Relaxed structures from a DFT study of the aqueous equilibrium [Ge(OH)6]²⁻ + C6H6O3 ⇌ [Ge(C6H5O3)(OH)5]²⁻ + H2O; ligand, in any protonation state: maltolate

They can include metastable forms and fragments. Learned potentials proposed many of the starting structures.

A dissolved species (6 C, 1 Ge, 10 H and 8 O atoms, charge -2, singlet), relaxed in B3LYP-D4 in a continuum of water:
25
pbc="F F F"
Ge -1.974 -0.353 0.699
C 1.833 1.516 1.154
C 1.783 0.551 0.022
O 2.722 0.809 -0.932
C 2.83 0.045 -2.023
C 2.029 -1.03 -2.232
C 1.012 -1.382 -1.273
O 0.258 -2.38 -1.424
C 0.905 -0.508 -0.099
O 0.006 -0.773 0.837
H 1.328 1.101 2.033
H 1.332 2.463 0.888
H 2.879 1.748 1.407
H 3.622 0.383 -2.692
H 2.155 -1.632 -3.133
O -1.71 0.518 -0.983
O -2.155 -1.254 2.364
O -1.549 1.287 1.614
O -2.253 -1.981 -0.202
O -3.84 0.05 0.707
H -2.394 1.742 1.737
H -2.004 -0.598 3.059
H -1.397 -2.224 -0.609
H -1.379 1.407 -0.791
H -4.04 0.494 -0.129

A dissolved species (6 C, 1 Ge, 10 H and 8 O atoms, charge -2, singlet), relaxed in B3LYP-D4 in a continuum of water:
25
pbc="F F F"
Ge 1.947 0.57 0.638
C -1.93 -1.017 1.51
C -1.794 -0.507 0.118
O -2.689 -1.075 -0.739
C -2.723 -0.737 -2.031
C -1.888 0.195 -2.553
C -0.916 0.856 -1.719
O -0.137 1.743 -2.162
C -0.887 0.441 -0.312
O -0.03 1.011 0.523
H -1.476 -2.018 1.608
H -2.994 -1.103 1.779
H -1.429 -0.345 2.215
H -3.486 -1.284 -2.585
H -1.953 0.448 -3.613
O 2.297 1.799 -0.742
O 2.062 1.978 1.91
O 1.444 -0.666 2.027
O 1.753 -0.817 -0.664
O 3.802 0.192 0.881
H 1.466 1.888 -1.252
H 1.864 1.594 2.775
H 2.272 -1.057 2.341
H 1.39 -1.587 -0.202
H 4.035 -0.504 0.25

A dissolved species (6 C, 1 Ge, 10 H and 8 O atoms, charge -2, singlet), relaxed in B3LYP-D4 in a continuum of water:
25
pbc="F F F"
Ge -1.958 -0.359 0.636
C 1.795 1.623 1.062
C 1.772 0.631 -0.048
O 2.703 0.895 -1.008
C 2.833 0.111 -2.082
C 2.065 -0.992 -2.265
C 1.062 -1.354 -1.296
O 0.342 -2.381 -1.42
C 0.926 -0.455 -0.144
O 0.032 -0.724 0.796
H 1.314 1.207 1.956
H 1.253 2.543 0.781
H 2.833 1.902 1.299
H 3.613 0.458 -2.76
H 2.209 -1.611 -3.152
O -1.712 0.488 -1.05
O -2.123 -1.243 2.322
O -1.582 1.302 1.534
O -2.19 -2.012 -0.231
O -3.829 0.02 0.574
H -2.435 1.752 1.616
H -1.982 -0.572 3.004
H -1.323 -2.249 -0.618
H -1.391 1.383 -0.876
H -4.225 -0.365 1.369

A dissolved species with 12 outer waters (6 C, 1 Ge, 34 H and 20 O atoms, charge -2, singlet), relaxed in B3LYP-D4 in a continuum of water:
61
pbc="F F F"
Ge 0.109 -0.357 0.271
C -3.723 -1.827 0.334
C -3.628 -0.641 -0.557
O -4.615 -0.602 -1.489
C -4.694 0.39 -2.38
C -3.802 1.413 -2.398
C -2.722 1.451 -1.448
O -1.86 2.376 -1.445
C -2.666 0.346 -0.492
O -1.723 0.334 0.444
H -3.46 -2.744 -0.219
H -4.753 -1.942 0.704
H -3.038 -1.724 1.182
H -5.537 0.275 -3.061
H -3.899 2.206 -3.14
O 0.477 0.785 -1.17
O 0.615 0.982 1.545
O -0.331 -1.532 1.74
O -0.46 -1.696 -0.969
O 1.917 -0.985 0.232
H -0.252 1.425 -1.28
H 0.179 0.79 2.389
H 0.493 -1.816 2.167
H -0.88 -2.436 -0.501
H 2.036 -1.579 -0.531
O -0.423 3.372 0.739
H -0.988 3.078 -0.009
H -0.062 2.514 1.086
O -1.53 -0.189 3.738
H -1.13 -0.739 3.01
H -1.126 -0.526 4.551
O -1.535 -1.433 -3.416
H -2.146 -0.683 -3.408
H -1.17 -1.475 -2.491
O 2.773 2.055 -1.65
H 1.914 1.567 -1.496
H 3.396 1.596 -1.045
O 2.501 -2.709 2.141
H 2.379 -2.005 1.437
H 3.401 -2.595 2.481
O 2.838 2.457 2.041
H 2.702 3.187 1.402
H 2.034 1.89 1.901
O 4.126 0.597 0.383
H 3.341 -0.009 0.328
H 3.832 1.276 1.032
O 1.698 -4.722 0.486
H 2.12 -5.579 0.643
H 2.094 -4.097 1.145
O 1.69 -3.118 -1.858
H 1.759 -3.766 -1.125
H 0.855 -2.628 -1.65
O 2.059 4.213 -0.096
H 1.125 3.981 0.143
H 2.341 3.491 -0.714
O -1.034 -4.039 0.916
H -0.136 -4.399 0.759
H -0.855 -3.146 1.306
O 2.27 6.705 -1.202
H 2.201 5.804 -0.794
H 2.9 7.181 -0.642
